Simulation summary

| compound | system | method | remark | E(+5/+4) − EV, with EV of amorphous In₂O₃ [eV] |
|---|---|---|---|---|
| O vacancy next to 2 substitutional N on 2 neighboring O sites, near the interface of amorphous HfO₂ on amorphous In₂O₃ | 2.4 Å into the amorphous In2O3 from interface 1 | HSE06 | one site in one model; one charge is only metastable; the defect moves or rebonds away from this site; a nearby site is lower; a lower state of another sort isn't counted; an unsure charge correction; this method missed its lab check | 4.74 |